the study of a defect (r2SCAN, against HSE06's band edges) predicts that Cu vacancy in Cu2ThTi2O7 (space group C2/m) has a defect's formation energy in mid-gap, under the growth that favours it of 0.23 eV. r²SCAN predicts that orthorhombic HfIr₄Sc₂Ti (space group Pmm2) has a volume of 17.0 Å³/atom. r2SCAN+U predicts that triclinic Al₇AsMn₁₂O₄₈Si₁₁Zn (space group P1) (remark: the magnetic order is undecided) has a net magnetic moment of 0.00 μB/atom. the study of a defect (r2SCAN+rVV10, against HSE06's band edges, with one trapped carrier's self-interaction removed) predicts that Ge on As's site in Al7As5Se3 (space group Pmc21) has a defect's formation energy in mid-gap, under the growth that favours it of 0.65 eV.